formula  symmetry  theory  lowest zone-center optical phonon frequency (negative if imaginary) [cm⁻¹]
Ga<sub>2</sub>Ti<sub>6</sub>C  P-62m  HSE  124.3